magnesium monoxide (Fm-3m), Fe-on-Mg substitution (Fe(Mg)), charge -1, spin 3/2, about D2h symmetry, nucleus: Mg with 6 O at 2.00 to 2.11 Å, 4.22 Å from the atom with the most spin, mean of 4 alike by r²SCAN on HSE06 geometries => ²⁵Mg quadrupolar coupling constant C_Q -5.30 MHz, ∫(ρ↑ − ρ↓) dV over the atom's Voronoi cell 0.003 electrons